Computed values

With hybrid DFT (HSE06), we obtain for O vacancy in MgCoBO4 (Pnma) (site 4c at 0.05 0.25 0.74) (remark: further charges may be stable) a transition level ε(+2/+1) measured from the VBM of 1.16 eV and a transition level ε(+2/+1) measured down from the CBM of 3.25 eV. Calculations on vanadium on the Al site in theta-aluminium oxide (C2/m) (Wyckoff 4i, at 0.34 0 0.18 in direct coordinates) with r²SCAN with HSE06 band edges (remark: further charges may be stable) yield a transition level ε(+2/+1) measured from the VBM of 1.00 eV, a transition level ε(+2/+1) measured down from the CBM of 5.56 eV, a transition level ε(+1/0) measured from the VBM of 2.58 eV, a transition level ε(+1/0) measured down from the CBM of 3.99 eV, a transition level ε(0/−1) measured from the VBM of 4.83 eV and a transition level ε(0/−1) measured down from the CBM of 1.73 eV. Calculations on the V(S) defect in InSSb (C2/m) with DD-RSH-CAM (remark: further charges may be stable) yield a transition level ε(0/−2) measured from the VBM of 1.34 eV and a transition level ε(0/−2) measured down from the CBM of 0.18 eV. Calculations on the Ni(Hf) defect in amorphous O-Hf-Si (16.7 at.% Hf and 16.7 at.% Si, balance O) (mean of the individual site values) with DFT (r2SCAN) (remark: the same calculation in HSE06 failed its lab check; a learned potential made the glass) yield a transition level ε(−1/−2) measured from the VBM of 1.61 eV and a transition level ε(−2/−3) measured from the VBM of 4.31 eV.